First-principles data

Mo2Cr3Fe in R-3m, #166, ε = +3% along [11-20], all other strain components zero
functional: DFT (r2SCAN)
average nearest-neighbor distance ⟨d_NN⟩: 2.505 angstrom
smallest first-neighbour distance of molybdenum: 2.767 angstrom
longest Mo–neighbour distance in the first coordination sphere: 2.958 angstrom